{"compound": "β-Ba₂TiO₄", "system": "element: O, temperature: 1200, vacancies: 2", "method": "PET-MAD corrected by r²SCAN+U, by classical dynamics", "remark": "from simulated cells that differ widely", "Ea for O diffusion (2% O-site vacancies, DFT-corrected MLIP-MD) [eV]": 0.86}
{"compound": "La₃Bi₅O₁₂", "space_group": "I4̄3m", "system": "element: O, temperature: 1200, vacancies: 2", "method": "PET-MAD corrected by r²SCAN, by classical dynamics", "Ea for O diffusion (2% O-site vacancies, DFT-corrected MLIP-MD) [eV]": 1.53}
{"compound": "Bi₄Ru₆O₁₉", "space_group": "P1", "method": "PET-OMat corrected by r²SCAN, by classical dynamics", "remark": "from a line fitted to a curved Arrhenius plot", "Ea for O diffusion (2% O-site vacancies, DFT-corrected MLIP-MD) [eV]": 0.89}
{"compound": "anatase TiO2", "space_group": "I41/amd", "system": "element: O, temperature: 1200, vacancies: 2", "method": "PET-MAD corrected by r²SCAN+U, by classical dynamics", "remark": "from a line fitted to a curved Arrhenius plot", "Ea for O diffusion (2% O-site vacancies, DFT-corrected MLIP-MD) [eV]": -0.01}
{"compound": "Ba₂In₂O₅", "space_group": "Pnma", "method": "PET-MAD corrected by r²SCAN+U, by classical dynamics", "remark": "from a line fitted to a curved Arrhenius plot", "Ea for O diffusion (2% O-site vacancies, DFT-corrected MLIP-MD) [eV]": 0.63}